Task: estimate the r²SCAN+rVV10 result for the band of the O-H stretch of weakly hydrogen-bonded OH bonded to Si (the higher in wavenumber of 2 such; one mode per cell) at the reacting site before the step Hf-O-H* + TiCl4 → Hf-O-TiCl3* + HCl (earlier: HfCl4 binds at O-H and loses Cl as HCl, then H2O replaces the grafted group's Cl with OH, releasing HCl (three times)) on α-cristobalite SiO2(101) with 4.9 single silanols per nm² (1.6 nm² cell) (remark: not checked against measurements).
Answer: integrated IR absorption intensity per cell, polarised along the surface normal 3.5 km/mol